| formula | space group | case | functional | remark | result |
|---|---|---|---|---|---|
| Si–N bond scission by N(CH3)4⁺/OH⁻ in water for the Si(NHSiH3)2(NH2)-NH2 cluster model of silicon nitride | - | 3 further explicit waters, etchant at 1 mol/L, its parts already together, associative path | ωB97M-V/SMD//B3LYP-D4 | this method missed its lab check | electronic energy of the product complex relative to the separated reactants -116.9 kJ/mol |
| Be-doped InAlP2 (P-4m2, 6.25% of In sites substituted, 6.8×10²⁰ cm⁻³) | - | ordered alloy, periodic array of neutral dopants, at the undoped r2SCAN lattice, no spin-orbit coupling | TASK on r²SCAN geometries | not checked against measurements | Fermi level below the valence band edge (undoped host with as many holes in rigid bands) 0.220 eV; density of states at the Fermi level (undoped host with as many holes in rigid bands) 6.5e+21 per eV per cm³ |
| the reactant complex of the gas-phase insertion MoCp2Cl2 + SiH2 → Mo(SiH2Cl)Cp2Cl | - | singlet | ωB97X-D3(BJ) | - | entropy at 298 K and 1 bar relative to the separated reactants -162.4 J/(mol K); total Hirshfeld charge on the first reactant's atoms 0.35 e |
| Si(110), with one H on each top Si atom | - | etch step (*Si)(*SiH)Si(OH)2 + H2O(g) + NH3(g) → (*Si)Si(OH)3 + *SiH2 + NH3(g) (H2O breaking the Si-Si chain bond, with NH3 as the proton's relay; once the site has reacted with 1 H2O), 1.25 nm² cell | HSE06-D3(BJ)//r²SCAN+rVV10 | not checked against measurements | co-adsorption energy of both molecules before reaction (negative if bound) -0.97 eV |
| 4H-silicon carbide | - | vanadium atom occupying a silicon lattice site adjacent to antisite carbon on the silicon sublattice, 4H polytype, charge 0, spin 1/2, on the quasi-cubic site of Si and the quasi-cubic site of Si, about C1 symmetry, nucleus: C with 4 C at 1.62 to 1.67 Å, part of the defect, 3.07 Å from the atom with the most spin | r²SCAN on HSE06 geometries | in a test radical the isotropic part was over 25% off the all-electron value | isotropic ¹³C hyperfine coupling a 35.4 MHz; axial ¹³C hyperfine coupling b (A∥ = a + 2b) 1.99 MHz |
| amorphous In-Ga-Zn oxide (In:Ga:Zn = 5:1:6) | - | Zn atom (bonded to 4 O; to 5 O without the defect; 2.53 Å from the defect) at an O vacancy (charge +2; the missing O was bonded to 4 Zn; nearest metals Zn at 2.5 Å, Zn at 2.6 Å, Zn at 2.6 Å, Zn at 2.9 Å and Zn at 3.0 Å) | LAK on r²SCAN geometries | such values missed their lab check; a learned potential made the glass | quadrupole coupling C_Q of ⁶⁷Zn 44.5 MHz |
| In-Zn-O in the amorphous phase (In:Zn at. ratio 1:2) | - | In atom (bonded to 6 O; 2.60 Å from the defect) at interstitial H (charge +1; as a hydroxyl; nearest metals Zn at 2.4 Å, Zn at 2.5 Å, Zn at 2.5 Å, In at 2.6 Å and Zn at 2.6 Å) | DFT-r2SCAN | such values missed their lab check, which had only other elements; a learned potential made the glass | quadrupole coupling C_Q of ¹¹⁵In 177 MHz; field-gradient asymmetry η 0.56 |
| transition state for conversion of MoO2Cl2 and CH3CH2OH into MoO2(CH3CH2O)Cl and HCl by homogeneous vapor-phase protonolysis | - | singlet path | ωB97X-D3(BJ) | - | Mo-Cl distance (breaking bond) 2.77 Å; Mo-Cl Mayer bond order (breaking bond) 0.43; H-O distance (breaking bond) 1.30 Å; H-O Mayer bond order (breaking bond) 0.30; Mo-O distance (forming bond) 1.97 Å; Mo-O Mayer bond order (forming bond) 0.65 |
| TiSi2 | Fddd | randomly placed Mg atoms on Ti sites, 6.2 per 100 lattice sites, or 19% of the Ti sites | DFT-PBEsol | - | shortest distance from Mg to the nearest Mg 3.10 Å; shortest distance from Mg to the nearest Ti 3.07 Å; shortest distance from Mg to the nearest Si 2.57 Å; shortest distance from Ti to the nearest Ti 3.12 Å; shortest distance from Ti to the nearest Si 2.48 Å; shortest distance from Si to the nearest Si 2.44 Å |
| beta-gallium(III) oxide | - | sulfur atom occupying an oxygen lattice site adjacent to a nitrogen atom occupying an oxygen lattice site, in its lowest form at each charge | DD-r²SCAN | not checked against measurements | lowest principal value of the elastic dipole (positive if it expands the crystal) (charge +3, Fermi level at the valence band top) 7.9 eV; middle principal value of the elastic dipole (positive if it expands the crystal) (charge +3, Fermi level at the valence band top) 15.9 eV; highest principal value of the elastic dipole (positive if it expands the crystal) (charge +3, Fermi level at the valence band top) 31.8 eV |
| rutile SnO2 | P42/mnm | In on Sn's site, charge +1, spin 1, about C2v symmetry, nucleus: In with 6 O at 2.06 to 2.31 Å, part of the defect, 2.3 Å from the atom with the most spin | DFT-HSE06 | the isotropic part lacks core polarization | principal ¹¹⁵In hyperfine value (smallest in size) -43.2 MHz; principal ¹¹⁵In hyperfine value (middle in size) -43.8 MHz; principal ¹¹⁵In hyperfine value (largest in size) -46.8 MHz |
| ordered Hf0.5Zr0.5O2 | Pc, no. 7 | oxygen vacancy adjacent to a lanthanum atom occupying a zirconium lattice site, on the O site with 1 Hf + 2 Zr neighbours at a mean 2.11 Å, net spin 0 μB at charge +1 and 1 μB at charge 0 | DFT-HSE06 | the host also self-traps holes; such barriers missed their lab check, and real ones can be far lower | classical capture barrier from the configuration-coordinate curves (hole capture at charge 0) 2.32 eV; Marcus capture barrier (hole capture at charge 0) 1.80 eV |
| amorphous In-Ga-Zn-O (In:Ga:Zn = 1:4:1) | - | Ga atom (bonded to 4 O; 3.96 Å from the defect) at an O vacancy (charge 0; the missing O was bonded to 2 Ga; nearest metals Ga at 1.7 Å, Ga at 1.7 Å, Zn at 2.7 Å, Ga at 2.9 Å and Zn at 3.1 Å) | DFT-r2SCAN | such values missed their lab check; a learned potential made the glass | quadrupole coupling C_Q of ⁷¹Ga 8.6 MHz; field-gradient asymmetry η 0.71 |
| gallium(III) nitride | - | gallium vacancy adjacent to a manganese atom occupying a gallium lattice site, charge +1, spin 2, about C1 symmetry, nucleus: N with 3 Ga at 1.93 Å, 5.13 Å from the atom with the most spin | DFT-HSE06 | a state with opposed spins is lower; the ground state is unsure | isotropic ¹⁴N hyperfine coupling a 9.13 MHz; axial ¹⁴N hyperfine coupling b (A∥ = a + 2b) 9.43 MHz; quadrupole coupling eQVzz/h of ¹⁴N 4.09 MHz; field-gradient asymmetry η 0.02; net spin on the atom (in its Voronoi cell) 0.827 electrons; net s spin on the atom (in its PAW sphere) 0.023 electrons |
| reaction 3 AlH3(N(CH3)3)(g) + 1/2 [Cu(Me-amd)]2(g) → CuAl2(s) + AlH2(Me-amd)(g) + 3 N(CH3)3(g) + 7/2 H2(g) | - | Me-amd: N,N'-dimethylacetamidinate | CCSD(T) with measured sublimation enthalpies and rev-vdW-DF2's formation energy of the solid | - | reaction enthalpy at 298 K -0.93 eV |
| surface reaction N2O_ads → NO_ads + N_ads on Rh(111) with 6.0 × 10¹⁴ cm⁻² of preadsorbed Cl | - | 1.01 nm² cell | RPBE//rev-vdW-DF2 | the barrier may be too high, as the path starts above the reactants' lowest state | activation barrier from the adsorbed reactant 0.89 eV; reverse activation barrier from the separately adsorbed products 1.40 eV; energy of the transition state relative to the gas-phase reactant 0.93 eV; energy of the transition state less that on the clean surface, both relative to the gas 0.34 eV |
| 4H-SiC (P63mc) doped with cadmium to 3.0×10²¹ cm⁻³ (6.25% of the carbon sites) | - | periodic array of neutral dopants, site beside 4 Si (hexagonal), at the undoped r2SCAN lattice, site symmetry 3m, no spin-orbit coupling | TASK on r²SCAN geometries | not checked against measurements; the structure may be peculiar to so small a cell; another form is close in energy, and other methods may prefer it | band velocity relative to the undoped band's (corrected for the array's band folding, valence band, at the level that one hole per dopant would reach) 0.73; spectral weight kept by the unfolded band (valence band, at the level that one hole per dopant would reach) 64 %; share of the band on Cd (valence band, at the level that one hole per dopant would reach) 0.3 %; share of the band on the replaced atom before doping (valence band, at the level that one hole per dopant would reach) 4.6 % |
| one Al atom adsorbed on the Cu(100) slab with an applied equibiaxial tensile strain of 1.5% | - | - | transition-state theory on PBEsol with r²SCAN+rVV10's prefactor | not checked against measurements; the prefactor is assumed, and may be tenfold off | rate per path of exchange with a surface atom (25 °C) 180 s⁻¹; rate per path of exchange with a surface atom (100 °C) 23000 s⁻¹; rate per path of exchange with a surface atom (250 °C) 6.1e+06 s⁻¹; rate per path of exchange with a surface atom (400 °C) 1.3e+08 s⁻¹ |
| m-hafnia | - | arsenic atom occupying an oxygen lattice site, threefold O site, charge +1, As relaxed off the site, like an interstitial beside a vacancy, no free-carrier scattering, 1e20 defects/cm³, averaged over directions | r²SCAN + T-matrix and Boltzmann transport | this method missed its lab check on dopants that give free carriers; the defect's scattering is probably a little low; the host's anharmonic force constants fit less well than usual | lattice thermal conductivity at 300 K (free paths limited by boundaries to 20 nm) 4.34 W/(m K); lattice thermal conductivity at 300 K (free paths limited by boundaries to 100 nm) 6.13 W/(m K); lattice thermal conductivity at 300 K (free paths limited by boundaries to 1000 nm) 8.23 W/(m K) |
| gallium(III) arsenide | - | interstitial hydrogen atom adjacent to a sulfur atom occupying an arsenic lattice site, charge 0, C3v symmetry, local vibrational mode: the 2nd highest of 4, a bend or wag of H across its bond to Ga, 2-fold degenerate | DFT-r2SCAN | - | isotope shift of the harmonic wavenumber (D in place of the defect's H) -218.2 cm-1; harmonic H/D wavenumber ratio (D in place of the defect's H) 1.407 |
| Q³ α-cristobalite SiO2(101) surface (4.9 SiOH nm⁻²) | - | band of the antisymmetric C-H stretch of CH3 bonded to Al (6 modes per cell) at the reacting site after the step O-SiMe3* + [AlMe2(OiPr)]2 → O-Al2Me3(OiPr)2* + SiMe4 (earlier: SiMe3(NMe2) binds at O-H and loses NMe2 as HNMe2), 1.6 nm² cell | DFT-PBEsol | the product may have lower forms | mean length of the stretching bonds 1.106 Å |
| LaCl3 (bulk) | P63/m | etch reaction LaCl3(s) + NMe3(g) → LaCl3(NMe3)(g) | HSE06-D3(BJ)//r²SCAN+rVV10 | only r2SCAN+rVV10 has a lab check's verdict | overall reaction energy per atom removed 2.17 eV |
| β-Si3N4(0001) with 6.0 NH2 and 6.0 NH per nm² | - | band of the antisymmetric N-H stretch of hydrogen-bonded NH2 bonded to Si (one mode per cell) at the reacting site after the step N-H* + Ru(EtCp)(dmpd) → N-Ru(EtCp)* + Hdmpd (dmpd = 2,4-dimethylpentadienyl), 1.5 nm² cell | DFT-PBEsol | not checked against measurements; the product may have lower forms | infrared intensity (per cell, field normal to the surface) 30 km/mol |
| hexagonal ruthenium metal | P63/mmc, no. 194 | substitutional Ti-P pair (both on Ru sites), 96-site supercell, 4.06 Å apart, on lattice sites 4.27 Å apart, sharing 3 host neighbours | DFT-r2SCAN | this method missed its lab check on indium's pairs in Cu and Ag; the interaction reaches far, so further shells and periodic images may matter | binding energy (positive if they attract) -0.219 eV |
| zero-bias junction of FE Hf0.5Zr0.5O2(001) (Pca2_1) with Ti-terminated TiN(111) on both sides | - | 8 cation planes thick, ordered alloy, rock-salt TiN strained to fit the film, abrupt single-domain model, polarization counted from cubic fluorite, with Ta in place of the metal of the electrode's first plane at its top interface, polarized away from the top interface, planes counted from the interface that the polarization points away from | r²SCAN+rVV10 | not checked against measurements; the film became distorted at an interface | density of states at the Fermi level in cation plane 1 0.15 per eV per cation; density of states at the Fermi level in cation plane 2 0.012 per eV per cation; density of states at the Fermi level in cation plane 3 0.00088 per eV per cation; density of states at the Fermi level in cation plane 4 0.00024 per eV per cation; density of states at the Fermi level in cation plane 5 0.0012 per eV per cation; density of states at the Fermi level in cation plane 6 0.015 per eV per cation |
| theta-Al2O3 | C2/m | Hf on Al's site next to a vacancy of Al, charge -1, spin 1/2, on the Al site with 4 O at a mean 1.77 Å and the Al site with 6 O at a mean 1.93 Å, about Cs symmetry, nucleus: Al with 4 O at 1.75 to 1.80 Å, 3.13 Å from the atom with the most spin, mean of 2 alike | PBEsol on HSE06 geometries | the isotropic part lacks core polarization | isotropic ²⁷Al hyperfine coupling a -1.49 MHz; axial ²⁷Al hyperfine coupling b (A∥ = a + 2b) 0.50 MHz |
| tetragonal niobium trialuminide | I4/mmm, no. 139 | D022 structure, in shear on (001) along [010], other stresses relaxed | DFT-r2SCAN | - | strain energy (at 21% shear strain) 217.8 meV/atom |
| monoclinic zirconium dioxide | P21/c, no. 14 | interstitial fluorine atom adjacent to a fluorine atom occupying an oxygen lattice site, charge +1, spin 1/2, on the O site with 3 Zr at a mean 2.09 Å, about C1 symmetry, nucleus: O with 3 Zr at 2.06 to 2.16 Å, 2.45 Å from the atom with the most spin | r²SCAN on HSE06 geometries | - | quadrupole coupling eQVzz/h of ¹⁷O -1.62 MHz; net spin on the atom (in its Voronoi cell) 0.120 electrons |
| the aqueous cleavage of the Mo-O bond of MoO2(OH)-OMoO2OH (a cluster model of MoO3) by HF | - | 4 further explicit waters, etchant at 1 mol/L, a path on which the metal first binds the new group | B3LYP-D4/C-PCM | this method missed its lab check; the metal has fewer neighbors than in many solids, so may react far more easily than its film; the metal may hold too few waters; ωB97M-V's barriers on metals are below measured ones; forms with a further bridge, which can be much lower, were left out | Gibbs energy rise at 25 °C (between the two points that set ωB97M-V's barrier) 53.9 kJ/mol |
| zero-bias MIM junction of FE Hf0.5Zr0.5O2(001) (Pca2_1) with Mo(110) on both sides | - | 8 cation planes thick, ordered alloy, at +1% biaxial strain, bcc Mo strained to fit the film, abrupt single-domain model, polarization counted from cubic fluorite | PBEsol on r²SCAN+rVV10 geometries | not checked against measurements | out-of-plane electric field in the film (negative if it opposes the polarization) -1.0 MV/cm |
| amorphous In-Ga-Zn-O (In:Ga:Zn = 1:2:1) | - | Ga atom (bonded to 5 O at 1.88 to 2.00 Å), defect-free, quenched sample 7 | DFT-r2SCAN | such values missed their lab check; a learned potential made the glass | quadrupole coupling C_Q of ⁷¹Ga -9.5 MHz; field-gradient asymmetry η 0.89 |
| Rh interstitial in a-Hf2Si2O5N2 | - | charge 0, mean over cells | PBEsol on r²SCAN geometries | not checked against measurements; a learned potential made the glass | barrier to migrate 10 Å from its lowest site 2.11 eV |